First-principles data

Q: What does r²SCAN give for rhombohedral Sc2BiSe (space group R-3m, no. 166)?
A: The elongation of the crystal's equilibrium form is 1.02, the Wulff shape flatness is 1, the Wulff area ratio A_{hkl}/A_total for the dominant form is 100 %, the area-averaged γ of the equilibrium crystal shape (ECS) is 0.448 J/m², the 5 nm particle formation energy is -1.192 eV/atom and the Wulff shape sphericity Ψ is 0.81.

Q: What does r²SCAN give for Zr3Ta2C5 (space group R-3m)?
A: The elongation of the crystal's equilibrium form is 1, the Wulff shape flatness is 1, the Wulff area ratio A_{hkl}/A_total for the dominant form is 100 %, the area-averaged γ of the equilibrium crystal shape (ECS) is 1.628 J/m², the 5 nm particle formation energy is -0.728 eV/atom and the Wulff shape sphericity Ψ is 0.81.

Q: What does r²SCAN give for hexagonal MgCd5 (space group P-62m, no. 189)?
A: The elongation of the crystal's equilibrium form is 1, the Wulff shape flatness is 1.66, the Wulff area ratio A_{hkl}/A_total for the dominant form is 40 %, the area-averaged γ of the equilibrium crystal shape (ECS) is 0.48 J/m², the 5 nm particle formation energy is 0.058 eV/atom and the Wulff shape sphericity Ψ is 0.87.

Task: estimate the r²SCAN result for tetragonal Ba2Nb5O9 (space group P4/mmm, no. 123).
Answer: elongation of the crystal's equilibrium form 1, Wulff shape flatness 1.19, Wulff area ratio A_{hkl}/A_total for the dominant form 40 %, area-averaged γ of the equilibrium crystal shape (ECS) 1.349 J/m², 5 nm particle formation energy -2.665 eV/atom and Wulff shape sphericity Ψ 0.88

Task: estimate the r2SCAN+rVV10 result for CuSbS (space group Pnma).
Answer: elongation of the crystal's equilibrium form 1.08, Wulff shape flatness 1.099, Wulff area ratio A_{hkl}/A_total for the dominant form 18 %, area-averaged γ of the equilibrium crystal shape (ECS) 0.51 J/m², 5 nm particle formation energy -0.102 eV/atom and Wulff shape sphericity Ψ 0.96

Q: What does r²SCAN give for tetragonal Ba2Ti5O9 (space group P4/mmm, no. 123)?
A: The elongation of the crystal's equilibrium form is 1.13, the Wulff shape flatness is 1, the area-averaged γ of the equilibrium crystal shape (ECS) is 1.20 J/m², the 5 nm particle formation energy is -3.020 eV/atom and the Wulff shape sphericity Ψ is 0.92.

Task: estimate the r²SCAN result for tetragonal La4TaN5 (space group I4, no. 79).
Answer: elongation of the crystal's equilibrium form 1.09, Wulff shape flatness 1, Wulff area ratio A_{hkl}/A_total for the dominant form 44.9 %, area-averaged γ of the equilibrium crystal shape (ECS) 0.87 J/m², 5 nm particle formation energy -1.375 eV/atom and Wulff shape sphericity Ψ 0.91

Task: estimate the r2SCAN+rVV10 result for monoclinic SrRhSb (space group P21/c, no. 14).
Answer: elongation of the crystal's equilibrium form 1.03, Wulff shape flatness 1.41, Wulff area ratio A_{hkl}/A_total for the dominant form 28 %, area-averaged γ of the equilibrium crystal shape (ECS) 0.954 J/m², 5 nm particle formation energy -0.660 eV/atom and Wulff shape sphericity Ψ 0.92

Task: estimate the r²SCAN result for orthorhombic Ca2Ni3Ge2 (space group Pmma, no. 51).
Answer: elongation of the crystal's equilibrium form 1.05, Wulff shape flatness 1.18, Wulff area ratio A_{hkl}/A_total for the dominant form 24 %, area-averaged γ of the equilibrium crystal shape (ECS) 1.20 J/m², 5 nm particle formation energy -0.342 eV/atom and Wulff shape sphericity Ψ 0.94

Q: What does r2SCAN+rVV10 give for Ti6O (space group P-31m)?
A: The elongation of the crystal's equilibrium form is 1.04, the Wulff shape flatness is 1, the Wulff area ratio A_{hkl}/A_total for the dominant form is 32 %, the area-averaged γ of the equilibrium crystal shape (ECS) is 2.36 J/m², the 5 nm particle formation energy is -0.613 eV/atom and the Wulff shape sphericity Ψ is 0.95.

Task: estimate the r2SCAN+rVV10 result for Hg3BeS4 (space group I-42m).
Answer: elongation of the crystal's equilibrium form 1, Wulff shape flatness 1.17, Wulff area ratio A_{hkl}/A_total for the dominant form 59 %, area-averaged γ of the equilibrium crystal shape (ECS) 0.444 J/m², 5 nm particle formation energy -0.362 eV/atom and Wulff shape sphericity Ψ 0.92

Task: estimate the r²SCAN result for HfFe3 (space group P63/mmc).
Answer: elongation of the crystal's equilibrium form 1, Wulff shape flatness 1.07, area-averaged γ of the equilibrium crystal shape (ECS) 2.47 J/m² and 5 nm particle formation energy 0.117 eV/atom

Task: estimate the r²SCAN result for HfGe2 (space group Cmcm).
Answer: elongation of the crystal's equilibrium form 1.07, Wulff shape flatness 1.22, Wulff area ratio A_{hkl}/A_total for the dominant form 29 %, area-averaged γ of the equilibrium crystal shape (ECS) 1.19 J/m², 5 nm particle formation energy -0.311 eV/atom and Wulff shape sphericity Ψ 0.94

Task: estimate the r²SCAN result for La8Ge5Se (space group I-4).
Answer: elongation of the crystal's equilibrium form 1.03, Wulff shape flatness 1, area-averaged γ of the equilibrium crystal shape (ECS) 0.90 J/m², 5 nm particle formation energy -0.915 eV/atom and Wulff shape sphericity Ψ 0.97

Q: What does r2SCAN+rVV10 give for monoclinic Er2Mo2C3 (space group C2/m, no. 12)?
A: The elongation of the crystal's equilibrium form is 1.18, the Wulff shape flatness is 1.02, the Wulff area ratio A_{hkl}/A_total for the dominant form is 45 %, the area-averaged γ of the equilibrium crystal shape (ECS) is 2.19 J/m², the 5 nm particle formation energy is -0.254 eV/atom and the Wulff shape sphericity Ψ is 0.89.

Task: estimate the r2SCAN+rVV10 result for tetragonal Ba4Hf3O10 (space group I4/mmm, no. 139).
Answer: elongation of the crystal's equilibrium form 1, Wulff shape flatness 1.73, Wulff area ratio A_{hkl}/A_total for the dominant form 48 %, area-averaged γ of the equilibrium crystal shape (ECS) 1.07 J/m², 5 nm particle formation energy -3.483 eV/atom and Wulff shape sphericity Ψ 0.827

Task: estimate the r²SCAN result for trigonal divanadium carbide (V2C) (space group P-3m1, no. 164).
Answer: elongation of the crystal's equilibrium form 1, Wulff shape flatness 1.04, Wulff area ratio A_{hkl}/A_total for the dominant form 63 %, area-averaged γ of the equilibrium crystal shape (ECS) 2.82 J/m², 5 nm particle formation energy -0.307 eV/atom and Wulff shape sphericity Ψ 0.90

Task: estimate the r2SCAN+rVV10 result for orthorhombic La5TcSn2 (space group Pnma, no. 62).
Answer: elongation of the crystal's equilibrium form 1.06, Wulff shape flatness 1.122, Wulff area ratio A_{hkl}/A_total for the dominant form 28 %, area-averaged γ of the equilibrium crystal shape (ECS) 0.96 J/m², 5 nm particle formation energy -0.384 eV/atom and Wulff shape sphericity Ψ 0.95

Task: estimate the r²SCAN result for orthorhombic Hf2Zn3Al3 (space group Pmmm, no. 47).
Answer: elongation of the crystal's equilibrium form 1.01, Wulff shape flatness 1.021, Wulff area ratio A_{hkl}/A_total for the dominant form 25 %, area-averaged γ of the equilibrium crystal shape (ECS) 1.90 J/m², 5 nm particle formation energy -0.161 eV/atom and Wulff shape sphericity Ψ 0.97

Task: estimate the r2SCAN+D4 result for rhombohedral Ta2Mo2O11 (space group R-3m, no. 166).
Answer: elongation of the crystal's equilibrium form 1, Wulff shape flatness 3.57, Wulff area ratio A_{hkl}/A_total for the dominant form 59 %, area-averaged γ of the equilibrium crystal shape (ECS) 0.47 J/m², 5 nm particle formation energy -2.505 eV/atom and Wulff shape sphericity Ψ 0.71

Task: estimate the r2SCAN+rVV10 result for osarsite (OsAsS).
Answer: elongation of the crystal's equilibrium form 1.05, Wulff shape flatness 1.014, Wulff area ratio A_{hkl}/A_total for the dominant form 20 %, area-averaged γ of the equilibrium crystal shape (ECS) 1.85 J/m², 5 nm particle formation energy -0.212 eV/atom and Wulff shape sphericity Ψ 0.93

Task: estimate the r²SCAN result for tetragonal Y4As3S (space group I4/mmm, no. 139).
Answer: elongation of the crystal's equilibrium form 1.05, Wulff shape flatness 1, area-averaged γ of the equilibrium crystal shape (ECS) 0.725 J/m², 5 nm particle formation energy -1.809 eV/atom and Wulff shape sphericity Ψ 0.81

Task: estimate the r²SCAN result for Li3V5O8 (space group R-3m).
Answer: elongation of the crystal's equilibrium form 1.017, Wulff shape flatness 1, Wulff area ratio A_{hkl}/A_total for the dominant form 99 %, area-averaged γ of the equilibrium crystal shape (ECS) 1.19 J/m², 5 nm particle formation energy -2.399 eV/atom and Wulff shape sphericity Ψ 0.81

Q: What does r²SCAN give for orthorhombic Zr4ZnC2 (space group Cmcm, no. 63)?
A: The elongation of the crystal's equilibrium form is 1.03, the Wulff shape flatness is 1.057, the Wulff area ratio A_{hkl}/A_total for the dominant form is 40 %, the area-averaged γ of the equilibrium crystal shape (ECS) is 1.95 J/m², the 5 nm particle formation energy is -0.434 eV/atom and the Wulff shape sphericity Ψ is 0.92.

Task: estimate the r2SCAN+rVV10 result for tetragonal CeNiSb2 (space group P4/nmm, no. 129).
Answer: elongation of the crystal's equilibrium form 1, Wulff shape flatness 1.06, Wulff area ratio A_{hkl}/A_total for the dominant form 40 %, area-averaged γ of the equilibrium crystal shape (ECS) 1.04 J/m², 5 nm particle formation energy -0.615 eV/atom and Wulff shape sphericity Ψ 0.95

Task: estimate the r2SCAN+rVV10 result for NiAs-type NiBi (space group P63/mmc) (remark: with most of the surface rearranged).
Answer: elongation of the crystal's equilibrium form 1.16, Wulff shape flatness 1, Wulff area ratio A_{hkl}/A_total for the dominant form 51 %, area-averaged γ of the equilibrium crystal shape (ECS) 0.90 J/m², 5 nm particle formation energy 0.137 eV/atom and Wulff shape sphericity Ψ 0.95

Q: What does r²SCAN give for Y2WO6 (space group P212121)?
A: The elongation of the crystal's equilibrium form is 1.18, the Wulff shape flatness is 1.02, the Wulff area ratio A_{hkl}/A_total for the dominant form is 80 %, the area-averaged γ of the equilibrium crystal shape (ECS) is 0.95 J/m² and the 5 nm particle formation energy is -3.192 eV/atom.

Task: estimate the r2SCAN+rVV10 result for tetragonal ordered MgSe0.5S0.5 (space group P-4m2, no. 115).
Answer: elongation of the crystal's equilibrium form 1, Wulff shape flatness 1.01, Wulff area ratio A_{hkl}/A_total for the dominant form 67 %, area-averaged γ of the equilibrium crystal shape (ECS) 0.689 J/m², 5 nm particle formation energy -1.400 eV/atom and Wulff shape sphericity Ψ 0.90

Task: estimate the r²SCAN result for tetragonal Lu5Si4 (space group P41212, no. 92).
Answer: elongation of the crystal's equilibrium form 1, Wulff shape flatness 1.04, Wulff area ratio A_{hkl}/A_total for the dominant form 22 %, area-averaged γ of the equilibrium crystal shape (ECS) 1.398 J/m², 5 nm particle formation energy -0.562 eV/atom and Wulff shape sphericity Ψ 0.97

Q: What does r²SCAN give for cubic ScCoNiSn (space group F-43m, no. 216)?
A: The elongation of the crystal's equilibrium form is 1, the Wulff shape flatness is 1, the area-averaged γ of the equilibrium crystal shape (ECS) is 1.597 J/m², the 5 nm particle formation energy is -0.273 eV/atom and the Wulff shape sphericity Ψ is 0.94.

Task: estimate the r²SCAN result for KC4O3N2H4I (space group P21/c).
Answer: elongation of the crystal's equilibrium form 1.404, Wulff shape flatness 1.56, Wulff area ratio A_{hkl}/A_total for the dominant form 28 %, area-averaged γ of the equilibrium crystal shape (ECS) 0.11 J/m² and 5 nm particle formation energy -0.712 eV/atom

Q: What does r²SCAN give for orthorhombic manganese tetraboride (MnB4) (space group Pnnm, no. 58)?
A: The elongation of the crystal's equilibrium form is 1.35, the Wulff shape flatness is 1.22, the Wulff area ratio A_{hkl}/A_total for the dominant form is 49 %, the area-averaged γ of the equilibrium crystal shape (ECS) is 2.542 J/m², the 5 nm particle formation energy is -0.083 eV/atom and the Wulff shape sphericity Ψ is 0.90.